| compound | symmetry | case | functional | remark | formation energy per atom [eV per atom] |
|---|---|---|---|---|---|
| CrKSb2S7 | C2, No. 5 | - | MACE-MPA-0 (machine-learned potential) | - | -0.35 |
| ZnGeHfSnO6 | R3 | - | MACE-MPA-0 (machine-learned potential) | - | -2.07 |
| gallium aluminum nitride (Ga2AlN3) | Pm, No. 6 | - | PET-OMat-S (machine-learned potential) | - | -0.82 |
| Ga3Li2NaS3Se3 | P31m, No. 157 | - | MACE-MPA-0 (machine-learned potential) | - | -0.78 |
| Ir-In compound IrIn2 | Fddd, No. 70 | - | PBE | - | -0.14 |
| Ga4Te2SeS | Cm, No. 8 | - | rVV10 | - | -0.47 |
| yttrium scandium nitride (YSc5N6) | P-3m1, No. 164 | - | PBE | - | -1.86 |
| Bi2Sb4Te6Se3 | - | ultrathin sheet | PET-OMAD-S (machine-learned potential) | - | -0.17 |
| La-Co-Ni-Zn compound LaCo2Ni2Zn | Ama2, No. 40 | - | SCAN | doubtful: it includes the strain energy of another functional's geometry | -0.14 |
| Cs2SiSe3 | C2/m | - | PBEsol | - | -1.01 |
| Al3In2As2P3 | Cm, No. 8 | - | r²SCAN | doubtful: it includes the strain energy of another functional's geometry | -0.56 |
| Eu-Ag compound EuAg5 | P6/mmm, No. 191 | - | PBEsol | - | -0.17 |
| Si3Ge2Sn | P3m1 | - | LDA | doubtful: it includes the strain energy of another functional's geometry | 0.08 |
| Nb3Ta3C4N2 | C2, No. 5 | - | BLYP | doubtful: it includes the strain energy of another functional's geometry | -0.62 |
| LuZrAu4 | C2/m | - | PBEsol | doubtful: it includes the strain energy of another functional's geometry | -0.77 |
| AlZr3HfScN2 | P3m1, No. 156 | - | SevenNet-l3i5 (machine-learned potential) | - | -1.04 |
| Mn-Fe-Pt-Ni compound MnFePtNi | R3m, No. 160 | - | PBEsol | not the ground state | 0.08 |
| Hf3Ge2 | P4/mbm | - | r²SCAN | doubtful: it includes the strain energy of another functional's geometry | -0.75 |
| iron cobalt silicide (FeCoSi4) | R-3m, No. 166 | - | PET-OMat-S (machine-learned potential) | - | -0.35 |
| hafnium zirconium nitride (HfZr4N5) | I4/m, No. 87 | - | PBEsol | - | -1.97 |
| K4PtPd | R-3m | - | PBEsol | - | 0.17 |
| Fe-Co-Ni-Pt compound Fe7Co5NiPt | Amm2, No. 38 | - | MACE-MPA-0 (machine-learned potential) | - | -0.03 |
| MnP-type NiGe | - | - | revPBE | doubtful: it includes the strain energy of another functional's geometry | -0.29 |
| zirconium nitride (Zr3N4) | I-43d, No. 220 | - | PBEsol | doubtful | -1.42 |
| In2SeS | P63mc | sheet, 1 layer | optB88-vdW | doubtful: it includes the strain energy of another functional's geometry | -0.48 |
| V-Al-Bi compound VAlBi | P3_112, No. 151 | - | WC | doubtful: it includes the strain energy of another functional's geometry | 0.20 |
| HfTi2CN2 | I4/mmm, No. 139 | - | PBE | - | -1.44 |
| Al4Sb3N | P-43m, No. 215 | - | MS2 | doubtful: it includes the strain energy of another functional's geometry | -0.19 |
| MgCa3LiB3N6 | R-3m, No. 166 | - | LDA | doubtful: it includes the strain energy of another functional's geometry | -1.28 |
| chromium antimonide (CrSb2) | Pnnm, No. 58 | - | r²SCAN | not the ground state; doubtful: it includes the strain energy of another functional's geometry | -0.05 |
| cobalt palladium silicide (CoPdSi2) | P2_1, No. 4 | - | SevenNet-0 (machine-learned potential) | - | -0.51 |
| SnGeO4 | P2_1/c, No. 14 | - | PBE | - | -1.43 |